DFT results

1. GeSi3 (P3m1), +2% biaxial strain in the (10-10) plane: Tersoff (force field) V/N 21.2 A^3/atom
2. InAlN2 (Pmc21), +1.6% biaxial strain in the (001) plane: PBE V/N 13.4 A^3/atom
3. AlGaPAs (Pmc21), at 0.5 GPa: GFN1-xTB (tight binding) V/N 22.1 A^3/atom
4. Re2AgGa (P4/mmm): PBEsol V/N 14.7 A^3/atom